DFT results

Formula, Case, Method, Remark, ΔRA relative to the clean boundary [fΩ m²], Specific resistance [fΩ m²], Mean probability of electron backscattering at the interface [%], Landauer G/A [×10¹⁵ S/m²]
N solute at the bcc W Σ7 (321)[-111] STGB, "interstitial, 5.32 solute atoms per nm²", PBEsol + spin-orbit coupling + Landauer transport, the same calculation in r2SCAN missed its lab check on pure metals' clean boundaries; may not be converged, 0.48, 1.76, 57.8, 0.3274
tantalum at the symmetric [-111] tilt boundary Σ7 (321) of fcc iridium, "substituting for Ir, 1.21 solute atoms per nm²", r2SCAN + Landauer transport, this method missed its lab check on pure metals' clean boundaries; may not be converged, 0.033, 0.788, 61.2, 0.7767